Simulation summary

| compound | system | method | remark | sphere-projected s population difference for the same atom (defective minus defect-free) |
|---|---|---|---|---|
| amorphous In-Ga-Zn oxide (In:Ga:Zn = 2:2:1) | In atom (with a share of the trapped electrons; neighbours O at 2.13, 2.21, 2.25, 2.37 and 2.45 Å; nearest metal Ga at 2.59 Å; 3.74 Å from the defect) at interstitial H (charge -1; as a hydroxyl; nearest metals Zn at 2.3 Å, Zn at 2.4 Å, Ga at 2.7 Å, Zn at 2.7 Å and Ga at 2.7 Å) | r²SCAN | a learned potential made the glass; the structure isn't a minimum in HSE06; metals trap two of the electrons, and in HSE06 such forms are almost never as stable as charge +1 | 0.10 |
| amorphous phase of In-Ga-Zn-O with 1:3:6 cation stoichiometry | In atom (with a share of the trapped electrons; neighbours O at 2.07, 2.14 and 2.23 Å; nearest metal Zn at 2.59 Å; 2.91 Å from the defect) at interstitial H (charge -1; as a hydroxyl; nearest metals Zn at 2.4 Å, Zn at 2.7 Å, In at 2.7 Å, In at 2.7 Å and In at 2.8 Å) | r²SCAN | a learned potential made the glass; metals trap two of the electrons, and in HSE06 such forms are almost never as stable as charge +1; includes a lasting rearrangement of the glass | 0.16 |
| amorphous InGaZnO4 quenched at 3 K/ps | In atom (with a share of the trapped electrons; neighbours O at 2.14, 2.31 and 2.35 Å; nearest metal Zn at 2.77 Å; 2.56 Å from the defect) at interstitial H (charge -1; as a hydroxyl; nearest metals Ga at 2.4 Å, In at 2.6 Å, Ga at 2.7 Å, Ga at 2.9 Å and Zn at 3.1 Å) | r²SCAN | a learned potential made the glass; metals trap two of the electrons, and in HSE06 such forms are almost never as stable as charge +1 | 0.26 |
| amorphous Ga-Zn oxide (Ga:Zn = 1:1) | Ga atom (with a share of the trapped electrons; neighbours O at 1.87, 1.94 and 2.11 Å; nearest metal Zn at 2.39 Å; 1.45 Å from the defect) at an O vacancy (charge 0; the missing O was bonded to 1 Ga and 2 Zn; nearest metals Ga at 1.4 Å, Zn at 1.6 Å, Zn at 2.2 Å, Ga at 3.1 Å and Ga at 3.5 Å) | r²SCAN | a learned potential made the glass | 0.14 |
| amorphous In-Ga-Zn oxide (In:Ga:Zn = 4:2:3) | In atom (with a share of the trapped electrons; neighbours O at 2.24, 2.24, 2.26 and 2.32 Å; nearest metal Zn at 2.72 Å; 2.08 Å from the defect) at an O vacancy (charge 0; the missing O was bonded to 3 In and 1 Zn; nearest metals Zn at 1.8 Å, In at 2.1 Å, In at 2.6 Å, In at 2.7 Å and Ga at 3.1 Å) | r²SCAN | a learned potential made the glass | 0.16 |
| non-crystalline In-Ga oxide of metal composition In:Ga = 1:1 | In atom (with a share of the trapped electrons; neighbours O at 2.17, 2.21, 2.23 and 2.29 Å; nearest metal In at 2.87 Å; 1.83 Å from the defect) at an O vacancy (charge 0; the missing O was bonded to 2 In and 1 Ga; nearest metals In at 1.6 Å, In at 1.8 Å, Ga at 2.2 Å, Ga at 3.6 Å and Ga at 3.7 Å) | r²SCAN | a learned potential made the glass | 0.11 |
| amorphous phase of In-Ga-Zn-O with 3:1:1 cation stoichiometry | In atom (with a share of the trapped electrons; neighbours O at 2.04, 2.15, 2.19 and 2.53 Å; nearest metal Ga at 2.67 Å; 2.87 Å from the defect) at an O vacancy holding one H (charge -1; as H on metal; the missing O was bonded to 3 In and 1 Ga; nearest metals Ga at 1.7 Å, In at 2.4 Å, In at 2.6 Å, In at 2.9 Å and In at 3.4 Å) | r²SCAN | a learned potential made the glass; it may ionize in a larger cell; metals trap two of the electrons, and in HSE06 such forms are almost never as stable as charge +1; includes a lasting rearrangement of the glass | 0.09 |
| amorphous phase of In-Ga-Zn-O with 1:2:1 cation stoichiometry | Ga atom (with a share of the trapped electrons; neighbours O at 1.83, 1.86 and 1.89 Å; nearest metal In at 2.70 Å; 4.4 Å from the defect) at interstitial H (charge -1; as a hydroxyl; nearest metals In at 2.6 Å, Ga at 2.6 Å, In at 2.6 Å, Ga at 2.9 Å and Ga at 3.3 Å) | r²SCAN | a learned potential made the glass; metals trap two of the electrons, and in HSE06 such forms are almost never as stable as charge +1; includes a lasting rearrangement of the glass | 0.05 |